Pd3Ni4Ge4Si (Fmm2), cobalt atom occupying a palladium lattice site (Co(Pd)) (site 1 of 2), substituted fraction x = 1/6
functional: r2SCAN
substitution energy: 1.3 eV

TaNb2CN2 (P3m1), zirconium atom occupying a niobium lattice site (Zr(Nb)) (next to 3 C and 3 N), substituted fraction x = 1/8
functional: revTPSS
remark: doubtful: it includes the strain energy of another functional's geometry
substitution energy: 0.2 eV

GaAl2Sb3 (P3m1), tin atom occupying an antimony lattice site (Sn(Sb)) (next to 1 Al and 3 Ga), substituted fraction x = 1/12
functional: PET-OMat-S (machine-learned potential)
substitution energy: 0.6 eV

SnSi2Ge3 (P3m1), gallium atom occupying a tin lattice site (Ga(Sn)), substituted fraction x = 1/4
functional: SevenNet-0 (machine-learned potential)
substitution energy: -0.4 eV

ordered PtS0.5Se1.5 (P3m1), phosphorus atom occupying a sulfur lattice site (P(S)), substituted fraction x = 1/4
functional: PET-MAD-S 1.6 (machine-learned potential)
remark: doubtful: it includes the strain energy of another functional's geometry
substitution energy: 0.3 eV

RbMo3Te3 (P63/m), cesium atom occupying a rubidium lattice site (Cs(Rb)), substituted fraction x = 1/4
functional: TPSS
remark: doubtful: it includes the strain energy of another functional's geometry
substitution energy: -0.1 eV

Hf3Zr4N7 (P-1), oxygen atom occupying a nitrogen lattice site (O(N)) (next to 6 Zr), substituted fraction x = 1/14
functional: r2SCAN+D3(BJ)-ATM
remark: doubtful: it includes the strain energy of another functional's geometry
substitution energy: -1.3 eV

AlBSb2 (R3m), Ge substituting for B, 1 in 7
functional: PBEsol
substitution energy: -0.9 eV

ordered Ga0.75Al0.25As0.25P0.5Sb0.25 (Aem2), silicon atom occupying an aluminum lattice site (Si(Al)), substituted fraction x = 1/4
functional: PBEsol
remark: doubtful
substitution energy: 1.5 eV

rutile-type SiO2, germanium atom occupying a silicon lattice site (Ge(Si)), substituted fraction x = 1/8
functional: PBE
remark: doubtful: it includes the strain energy of another functional's geometry
substitution energy: 3.6 eV

PbSb2Te4 (R-3m), bromine atom occupying a tellurium lattice site (Br(Te)) (3-fold site), substituted fraction x = 1/16
functional: r2SCAN+rVV10
substitution energy: -0.1 eV

WZ AlAs, zinc atom occupying an aluminum lattice site (Zn(Al)), substituted fraction x = 1/18
functional: SevenNet-l3i5 (machine-learned potential)
substitution energy: 0.6 eV